At the r2SCAN+rVV10 level, a freestanding (111)-oriented ZrO2 thin film 3 cation layers thick, cut from the ferroelectric orthorhombic Pca2_1 phase (polar axis c, bare) (remark: this method missed its lab check) shows a percent change in the distance between cation planes 1 and 2 with respect to the bulk (counting from the positively polarized surface) of -1.1 % and a percent change in the distance between cation planes 2 and 3 with respect to the bulk (counting from the positively polarized surface) of 0.0 %.
According to r2SCAN+rVV10, a freestanding (001)-oriented Hf0.5Zr0.5O2 thin film 6 cation layers thick, cut from the ferroelectric orthorhombic Pca2_1 phase (polar axis c, Hf and Zr in alternate planes, with 1 × (O added as a peroxide) on each face per 26 Å² cell, faces named by its polarization as cut) (remark: not checked against measurements; the film left that phase as it relaxed, and what it became depends on the search) has a percent change in the distance between cation planes 1 and 2 with respect to the bulk (counting from the positively polarized surface) of 3.8 %, a percent change in the distance between cation planes 2 and 3 with respect to the bulk (counting from the positively polarized surface) of 4.5 %, a percent change in the distance between cation planes 3 and 4 with respect to the bulk (counting from the positively polarized surface) of 3.7 %, a percent change in the distance between cation planes 4 and 5 with respect to the bulk (counting from the positively polarized surface) of 4.5 % and a percent change in the distance between cation planes 5 and 6 with respect to the bulk (counting from the positively polarized surface) of 3.8 %.
According to r2SCAN+rVV10, a freestanding (111)-oriented nonpolar Pbcn HfO2 thin film with a thickness of 5 cation layers (indexed on a 4.9 × 5.7 × 5.2 Å cell, with 4 H2O taken up on each face per 48 Å² cell) (remark: not checked against measurements; some molecules are loosely bound and turn easily; sensitive to the arrangement of H) has a (d_1,2 − d_bulk)/d_bulk for cation planes numbered from the face with higher E_vac of 0.0 %, a (d_2,3 − d_bulk)/d_bulk for cation planes numbered from the face with higher E_vac of 0.1 %, a (d_3,4 − d_bulk)/d_bulk for cation planes numbered from the face with higher E_vac of 0.0 % and a (d_4,5 − d_bulk)/d_bulk for cation planes numbered from the face with higher E_vac of 0.2 %.